Computed values

r2SCAN gives BiAmRu2O7 (bismuth americium ruthenium oxide) (Imma, orthorhombic) an Am-site μ_spin magnitude (incl. SOC) of 5.01 μB, a Ru-site μ_spin magnitude (incl. SOC) of 1.01 μB and a total spin magnetization with SOC of 5.68 μB per formula unit.
r2SCAN+U gives Y2MnHfO6 (P21/c) a Mn-site μ_spin magnitude (incl. SOC) of 4.19 μB.
r2SCAN gives intermetallic TaCo9Al2 (P4/mmm, tetragonal) a Ta-site μ_spin magnitude (incl. SOC) of 0.22 μB and a total spin magnetization with SOC of 13.56 μB per formula unit.
r2SCAN+rVV10 predicts that Y3FeTe (yttrium iron telluride) (P2_1/m, monoclinic) has a Fe-site μ_spin magnitude (incl. SOC) of 2.56 μB.
r2SCAN predicts that Fe2CoRuSb8 (iron cobalt ruthenium antimonide) (P2/m, monoclinic) has a Fe-site μ_spin magnitude (incl. SOC) of 1.39 μB, a Co-site μ_spin magnitude (incl. SOC) of 0.76 μB and a total spin magnetization with SOC of 0.52 μB per formula unit.
r2SCAN gives UOS (P4/nmm, tetragonal) a U-site μ_spin magnitude (incl. SOC) of 1.59 μB and a total spin magnetization with SOC of 1.88 μB per formula unit.
r2SCAN gives Pu2F5 (Ibam) a Pu-site μ_spin magnitude (incl. SOC) of 4.73 μB.
r2SCAN predicts that GdSnGe (gadolinium tin germanide) (Cmcm, orthorhombic) has a Gd-site μ_spin magnitude (incl. SOC) of 7.10 μB.
r2SCAN+rVV10 gives K2AgUSe4 (potassium silver uranium selenide) (P2/m, monoclinic) a U-site μ_spin magnitude (incl. SOC) of 1.31 μB.
r2SCAN+U predicts that RbTl2PuCl6 (rubidium thallium plutonium chloride) (P2_1/c, monoclinic) has a Pu-site μ_spin magnitude (incl. SOC) of 4.55 μB and a total spin magnetization with SOC of 4.85 μB per formula unit.
r2SCAN predicts that Cm3AsS5Cl2 (Cc, monoclinic) has an absolute local spin moment on curium including SOC of 6.54 μB and a total spin magnetization with SOC of 6.83 μB per formula unit.
r2SCAN gives intermetallic Y3NiIn3Sn2 (P-62m, hexagonal) a Ni-site μ_spin magnitude (incl. SOC) of 0.36 μB.
r2SCAN predicts that Tl-2212 (Tl2Ba2CaCu2O8) has a Cu-site μ_spin magnitude (incl. SOC) of 0.45 μB.
r2SCAN+rVV10 gives NaPdNpSe3 (sodium palladium neptunium selenide) (P2_1/m, monoclinic) a Np-site μ_spin magnitude (incl. SOC) of 2.95 μB.
r2SCAN+U+rVV10 predicts that Pb2Cu2Cl7 (C2/m) has a Cu-site μ_spin magnitude (incl. SOC) of 0.32 μB.
r2SCAN+U+rVV10 gives Cs2Mn3I8 (cesium manganese iodide) (C2/m, monoclinic) a Mn-site μ_spin magnitude (incl. SOC) of 4.62 μB.